DFT results

Crystal & Symmetry & Theory & Remark & Result & experiment \\
\hline
Sc-Au-Zn compound ScAuZn & P-6m2, #187 & r2SCAN meta-GGA & - & volume 18.0 Å³/atom & - \\
Ti2V2Co & I4/mmm & r2SCAN meta-GGA & - & shear modulus 63.4 GPa; elastic modulus (E) 168 GPa; negative ratio of transverse to axial strain 0.32; calculated density 6.12 g/cm^3; bulk modulus B 158 GPa; AU 0.22 & - \\
strontium calcium telluride (SrCaTe2) & P4/mmm, #123 & r2SCAN+rVV10 & - & shortest Ca–Te distance 3.26 Å; shortest Sr–Te distance 3.26 Å & - \\
Hf-Mn-Pd compound Hf2MnPd9 & P4/mmm, #123 & r2SCAN meta-GGA & - & normalized volume derivative of the magnetic moment, (V/M)(dM/dV) 0.16; bulk modulus B 179 GPa & - \\
Ti8Ge2C3N3 & P-3m1, #164 & r2SCAN meta-GGA & - & optical absorption per unit volume of a small spherical particle in water between 400 and 700 nm 17 μm²/μm³; optical absorption per unit volume of a small spherical particle in water between 700 and 1350 nm 4.5 μm²/μm³ & - \\
Y-Mg-Pt compound Y2MgPt2 & P4/mbm, #127 & r2SCAN meta-GGA & - & R(450 nm) 44 %; R(550 nm) 49 %; R(633 nm) 61 %; R(650 nm) 62 % & - \\
scandium cobalt antimonide (ScCo4Sb2) & P42/mnm, #136 & r2SCAN meta-GGA & - & maximum ρλ over the transport axes 50.3 ×10⁻¹⁶ Ω m²; spin polarization P of the electric current 57 % & - \\
MgHfCo2 & P4/mmm & r2SCAN meta-GGA & - & R(450 nm) 49 %; R(550 nm) 51 %; R(633 nm) 53 %; R(650 nm) 53 % & - \\
MnAgAs2O7 & C2, #5 & r2SCAN+U & - & average electron effective mass 2.30 m_0 & - \\
strontium manganese oxide (SrMnO4) & P21/c, #14 & r2SCAN+U & - & magnetic moment 0.17 μB per atom & - \\
TlGeS2 & Pnma, #62 & r2SCAN+rVV10 & - & B/G 1.99; longitudinal acoustic velocity 2.67 km s⁻¹; vt 1.46 km s⁻¹; Debye-averaged speed of sound 1.63 km s⁻¹; Debye characteristic temperature 165 K; minimal lattice thermal conductivity (k_min) 0.36 W m-1 K-1 & - \\
MgZrIn2 & Cmmm & r2SCAN meta-GGA & - & maximum ρλ over the transport axes 25.4 ×10⁻¹⁶ Ω m² & - \\
KTcF5 & C2/c & HSE06 hybrid DFT & - & calculated lowest direct bandgap 3.51 eV & - \\
iridium gallium boride (Ir2GaB2) & I4/mmm, #139 & r2SCAN meta-GGA & elastically unstable & calculated density 13.8 g/cm^3 & - \\
calcium zirconium oxide (CaZrO3) & P4/mbm, #127 & r2SCAN shifted to the HSE06 gap & - & index of refraction at 589 nm for light polarized perpendicular to the c-axis 2.02; index of refraction along c at a wavelength of 589 nm 2.03 & CaZrO3 (orthorhombic perovskite, Pnma): refractive index 2.05 (at 589 nm, least principal value) \\
CsCuAlF6 & Imma & r2SCAN meta-GGA & - & electron effective mass along a 7.5 m_0 & - \\
BaCo2P2O8 & R-3, #148 & r2SCAN+U & - & B/G 1.64; longitudinal acoustic velocity 5.53 km s⁻¹; vt 3.21 km s⁻¹; Debye-averaged speed of sound 3.56 km s⁻¹; Debye characteristic temperature 460 K; minimal lattice thermal conductivity (k_min) 1.3 W m-1 K-1 & - \\
titanium niobium oxide (Ti15NbO32) & P-4m2, #115 & r2SCAN+U & - & Fermi-level density of states 0.098 per eV per atom & - \\
CrOF & P21/c, #14 & r2SCAN+U & - & ∂Eg/∂p 12.2 meV/GPa; calculated change in band gap per unit volumetric strain -1.98 eV; calculated direct-gap volume deformation potential aV -2.00 eV; normalized volume derivative of the magnetic moment, (V/M)(dM/dV) 0.16; bulk modulus B 163 GPa & - \\
Fe21O23 & P1 & r2SCAN+U & - & elastic tensor component C11 244 GPa; elastic tensor component C12 112 GPa; elastic tensor component C13 118 GPa; elastic tensor component C22 248 GPa; elastic tensor component C23 125 GPa; elastic tensor component C33 251 GPa & - \\
hexagonal BaVSe3 & P63/mmc & r2SCAN meta-GGA & - & site-projected magnetic moment of V 1.45 μB; site-projected magnetic moment of Se -0.15 μB & - \\
La4As3S & Cmmm, #65 & r2SCAN+rVV10 & - & mean imaginary dielectric constant ε₂ due to interband transitions at wavelengths of 800 to 2500 nm 0.56 & - \\
Y2Pd9In & P4/mmm & r2SCAN meta-GGA & - & unscreened plasma frequency 3.38 eV; rms Fermi velocity ⟨v_F²⟩^(1/2) 3.86 ×10⁵ m/s; ρ0 × λ 20.8 ×10⁻¹⁶ Ω m²; lowest plasma frequency ωp 2.33 eV; maximum plasma frequency 3.79 eV; resistivity–mean free path product along the best axis 17.4 ×10⁻¹⁶ Ω m² & - \\
FeCe2O2S2 & C2/m, #12 & r2SCAN meta-GGA & - & shortest Fe–O distance 1.93 Å; shortest Ce–O distance 2.32 Å; shortest Fe–S distance 2.72 Å & - \\